{"formula": "monoclinic HfO2", "sg": "P21/c", "case": "Sn on Hf's site next to Ti on Hf's site, charge +1, spin 1/2, about C1 symmetry, nucleus: O with 1 Ti at 2.06 Å, 1 Hf at 2.23 Å and 1 Sn at 2.27 Å, with the most spin", "xc": "PBEsol on HSE06 geometries", "isotropic ¹⁷O hyperfine coupling a [MHz]": -19.2, "axial ¹⁷O hyperfine coupling b (A∥ = a + 2b) [MHz]": -73.4, "quadrupole coupling eQVzz/h of ¹⁷O [MHz]": -6.56, "net spin on the atom (in its Voronoi cell) [electrons]": 0.508}
{"formula": "alpha-alumina", "sg": "R-3c", "case": "Ge_{Al}-F_{O} associate, charge +1, spin 1/2, about C1 symmetry, nucleus: O with 3 Al at 1.85 to 1.99 Å and 1 Ge at 1.89 Å, 1.89 Å from the atom with the most spin", "xc": "DFT-HSE06", "remark": "this charge is never the stable one", "isotropic ¹⁷O hyperfine coupling a [MHz]": -95.2, "axial ¹⁷O hyperfine coupling b (A∥ = a + 2b) [MHz]": -18.9, "quadrupole coupling eQVzz/h of ¹⁷O [MHz]": 3.28, "field-gradient asymmetry η": 0.88, "net spin on the atom (in its Voronoi cell) [electrons]": 0.110, "net s spin on the atom (in its PAW sphere) [electrons]": 0.011}
{"formula": "monoclinic zirconia", "sg": "P21/c", "case": "Ga_{Zr} center, charge 0, spin 1/2, about C1 symmetry, nucleus: O with 1 Ga at 2.03 Å and 2 Zr at 2.03 to 2.05 Å, 2.71 Å from the atom with the most spin", "xc": "DFT-HSE06", "remark": "a lower, rearranged state exists", "isotropic ¹⁷O hyperfine coupling a [MHz]": -2.36, "axial ¹⁷O hyperfine coupling b (A∥ = a + 2b) [MHz]": -3.71, "quadrupole coupling eQVzz/h of ¹⁷O [MHz]": -0.98, "field-gradient asymmetry η": 0.39, "net spin on the atom (in its Voronoi cell) [electrons]": 0.018, "net p spin on the atom (in its PAW sphere) [electrons]": 0.017}